BaNd2NiO5 (Immm), element: O, hole: whole by r2SCAN+U, with a whole hole → O K-edge first inflection point (r2SCAN+U) 530.3 eV, r2SCAN+U first-peak energy in O K-edge XAS 534.5 eV, O 1s X-ray absorption cross section at the lowest-energy peak from r²SCAN+U 1.192 Mb, energy of the strongest O K-edge peak in r2SCAN+U 534.5 eV